Formula & System & Functional & Remark & Shortest bond from adsorbate Cl to surface Ti [Å] & Shortest bond from adsorbate Zr to surface F [Å] & Largest change in Zr-Cl bond length on adsorption [Å] \\
\hline
ZrCl4 adsorbate on the (110) face of fluorinated rutile TiO2, 5.2 terminal F/nm² and 5.2 bridging F/nm² & coverage 0.87 per nm², intact & r²SCAN+rVV10 & the surface is metastable, as it has a lower form & 2.48 & 2.22 & 0.321 \\